Simulation summary

crystal, space group, method, computed band gap [eV]
Ba3AsP2, P-62m, HSE06, 1.27